MgZn2Se3 (I-4m2), (100) surface, 4.0 Å film; vdW-DF3-opt1 (remark: doubtful: it includes the strain energy of another functional's geometry); surface energy per unit area 0.5 J/m²
Hf<sub>2</sub>AgCu(110) surface (#99), t<sub>film</sub> = 7.0 Å; DFT (r2SCAN); surface energy per unit area 1.9 J/m²
RbCuTe3 (C2/c), (001) surface, 11.5 Å film; PET-OMAD-S (machine-learned potential); surface energy per unit area 0.2 J/m²
CaMgCu (P4/nmm), (100) surface, 8.5 Å film; SG4 (remark: doubtful: it includes the strain energy of another functional's geometry); surface energy per unit area 0.8 J/m²
SrCuGaN (P4/nmm), (100) surface, 7.5 Å film; rev-vdW-DF2 (remark: doubtful: it includes the strain energy of another functional's geometry); surface energy per unit area 1.1 J/m²
fluorite CaF<sub>2</sub>(311) surface, t<sub>film</sub> = 11.5 Å; DFT-PBEsol; surface energy per unit area 1.0 J/m² [observed: CaF2 (Fm-3m): surface energy = 0.45 J/m² (experimental)]
BaPd<sub>2</sub>Al<sub>5</sub>(010) surface (#71), t<sub>film</sub> = 7.3 Å; DFT-PBEsol; surface energy per unit area 1.2 J/m²
LaPd<sub>4</sub>Sn<sub>6</sub>(001) surface (#121), t<sub>film</sub> = 15.0 Å; BEEF-vdW (remark: doubtful: it includes the strain energy of another functional's geometry); surface energy per unit area 0.5 J/m²
YPd<sub>2</sub>Si(10-10) surface (#194), t<sub>film</sub> = 14.7 Å; PET-MAD-S 1.6 (machine-learned potential); surface energy per unit area 1.9 J/m²
Zn<sub>3</sub>Sb<sub>2</sub>(100) surface (#2), t<sub>film</sub> = 12.7 Å; WC (remark: doubtful: it includes the strain energy of another functional's geometry); surface energy per unit area 0.4 J/m²
MgAg<sub>2</sub>SiTe<sub>4</sub>(100) surface (#121), t<sub>film</sub> = 6.3 Å; DFT-PBEsol (remark: doubtful: the cells may differ in a second way, such as a distortion that only some of them made, so their differences needn't come from the stated change); surface energy per unit area 0.2 J/m²
Ni<sub>2</sub>GaS<sub>3</sub>(010) surface (#9), t<sub>film</sub> = 10.8 Å; DFT (r2SCAN); surface energy per unit area 0.6 J/m²
K<sub>2</sub>W<sub>2</sub>O<sub>7</sub>(010) surface (#14), t<sub>film</sub> = 6.9 Å; MACE-MPA-0 (machine-learned potential) (remark: doubtful); surface energy per unit area 0.3 J/m²
Fe<sub>2</sub>PtPdNi<sub>2</sub>(101) surface (#123), t<sub>film</sub> = 5.1 Å; HSE12s (remark: doubtful: it includes the strain energy of another functional's geometry); surface energy per unit area 1.6 J/m²
Sc<sub>2</sub>MnRh<sub>3</sub>(010) surface (#65), t<sub>film</sub> = 19.7 Å; HSEsol (remark: doubtful: it includes the strain energy of another functional's geometry); surface energy per unit area 2.2 J/m²
Rb<sub>2</sub>RhCo<sub>2</sub>S<sub>4</sub>(110) surface (#69), t<sub>film</sub> = 7.4 Å; DFT-PBEsol; surface energy per unit area 0.9 J/m²
RuPdO4 (Cmmm), (100) surface, 9.5 Å film; SevenNet-0 (machine-learned potential); surface energy per unit area 1.2 J/m²
RbSnCl3 (P21/m), (100) surface, 22.0 Å film; DFT-PBEsol; surface energy per unit area 0.1 J/m²
ordered InP<sub>0.8</sub>As<sub>0.2</sub>(11-20) surface (#166), t<sub>film</sub> = 7.7 Å; DFT (LDA) (remark: doubtful: it includes the strain energy of another functional's geometry); surface energy per unit area 0.8 J/m²
hexagonal ErH3O3 (P6_3/m, hexagonal), (0001) surface, 7.0 Å thick film; DFT-PBEsol (remark: not the ground state; doubtful: the reference from which the result counts may be unsound); surface energy per unit area 0.5 J/m²
CdHg2S3 (Imm2), (100) surface, 6.2 Å film; DFT (r2SCAN); surface energy per unit area 0.3 J/m²
VO(11-20) surface (#166), t<sub>film</sub> = 5.3 Å; DFT (r2SCAN) (remark: doubtful); surface energy per unit area 0.5 J/m²
Rh<sub>8</sub>Al(110) surface (#139), t<sub>film</sub> = 11.3 Å; r2SCAN+D3(BJ) (remark: doubtful: it includes the strain energy of another functional's geometry); surface energy per unit area 2.9 J/m²
VAgAl<sub>2</sub>(110) surface (#123), t<sub>film</sub> = 5.8 Å; DFT (r2SCAN) (remark: doubtful); surface energy per unit area 1.5 J/m²
Y<sub>4</sub>Rh<sub>2</sub>Au(10-11) surface (#166), t<sub>film</sub> = 12.4 Å; optB88-vdW (remark: doubtful: it includes the strain energy of another functional's geometry); surface energy per unit area 1.5 J/m²
MgAu<sub>4</sub>Zn<sub>2</sub>Al(10-10) surface (#166), t<sub>film</sub> = 6.5 Å; SG4 (remark: doubtful: it includes the strain energy of another functional's geometry); surface energy per unit area 1.2 J/m²
YHg<sub>3</sub>(0001) surface (#194), t<sub>film</sub> = 9.7 Å; hybrid DFT (HSE06) (remark: doubtful: it includes the strain energy of another functional's geometry); surface energy per unit area 0.8 J/m²
ordered Mg<sub>0.5</sub>Cd<sub>0.5</sub>S(110) surface (#26), t<sub>film</sub> = 14.1 Å; r2SCAN+rVV10; surface energy per unit area 0.6 J/m²
α-Rb2Te (Pnma), (010) surface, 8.2 Å film; hybrid DFT (HSE06); surface energy per unit area 0.2 J/m²
CoPtCu (I4mm), (100) surface, 4.0 Å film; DFT-PBEsol; surface energy per unit area 2.3 J/m²
ScMoO<sub>4</sub>F(001) surface (#12), t<sub>film</sub> = 14.8 Å; DFT (LDA) (remark: doubtful: it includes the strain energy of another functional's geometry); surface energy per unit area 0.5 J/m²
Ru<sub>3</sub>Ir<sub>3</sub>Co(11-20) surface (#160), t<sub>film</sub> = 6.7 Å; DFT-PBEsol; surface energy per unit area 3.3 J/m²